{"formula": "Ti4Cu3", "sg": "I4/mmm", "case": "keeping the Ti4Ag3 lattice", "xc": "r2SCAN meta-GGA", "average nearest-neighbour interatomic distance [Å]": 2.844, "average distance from the Cu site to its 12 nearest neighbors [Å]": 2.865}
{"formula": "CuTiO3", "sg": "Pnma", "xc": "r2SCAN meta-GGA", "net spin moment [μ_B/atom]": 0.20}